DFT results

PBEsol on HSE06 geometries gives Pd incorporated on the Si sublattice in beta-silicon nitride (-3 charge state, S = 1/2, symmetry close to C1) a total spin population on the N atoms of 0.36 electrons, a total spin population on the Pd atoms of 0.56 electrons and a total spin population on the Si atoms of 0.07 electrons.